[HISS] tetragonal As₂LaRhRu (space group I4̄m2, No. 119): DOS near EF (about ±0.4 eV) = 0.342 states/eV per atom
[DFT-LDA] hexagonal GaZr₂ (space group P6₃/mmc, No. 194), (101̄0)-oriented surface, film thickness 8.3 Å (remark: doubtful: it includes the strain energy of another functional's geometry): surface energy per unit area = 2.19 J/m^2
[r2SCAN meta-GGA] CoCuIn3 (space group P3m1), Al substituting for In (next to 3 Co and 3 Cu), 1 in 18: lattice parameter a = 4.394 angstrom, unit cell dimension c = 5.334 angstrom, ⟨dNN⟩ (dopant site, 6-fold coordination) = 2.538 angstrom, ΔV_atom/V_atom = -1.327 %
[r2SCAN+D3(BJ)-ATM] tetragonal Al₃Zn (space group P4/mmm, No. 123): theoretical band gap Eg = 0.00 eV
[DFT (PBEsol)] monoclinic AlGa₂InSe₆ (space group C2/c, No. 15), (1 1 0)-oriented surface, film thickness 8.4 Å: E_vac − E_VBM = 5.64 eV
[BLYP] triclinic MgS₇TeZn₇ (space group P1, No. 1), zinc-site antimony (SbZn) (site 3 of 7), substituted fraction x = 1/14 (remark: doubtful: it includes the strain energy of another functional's geometry): substitutional energy = 3.19 eV
[r2SCAN meta-GGA] cubic MnV₃ (space group Pm3̄n, No. 223), neutral vanadium monovacancy (v_V), 32-atom host supercell, V-rich regime: ΔEf = 3.12 eV
[WC] C15 Co₂Nb, cobalt-site antimony (SbCo), with 6.25% antimony: DOS near EF (about ±0.4 eV) = 1.456 states/eV per atom
[mBEEF] Ta2RuN3 (space group P-62m), (10-10) surface, 8.9 Å film: DOS near EF (about ±0.2 eV) = 0.551 states/eV per atom
[EAM (force field)] orthorhombic Co₅NiPt₆ (space group Immm, No. 71): volume = 12.8 A^3/atom
[DFT (PBEsol)] tetragonal BrClO₈Sb₄Y₂ (space group I4/mmm, No. 139): formation enthalpy = -2.14 eV atom⁻¹
[r2SCAN meta-GGA] hexagonal CaGeIn (space group P6₃/mmc, No. 194), calcium-site tantalum (TaCa) (next to 6 Ge), substituted fraction x = 1/12: substitutional energy = 3.89 eV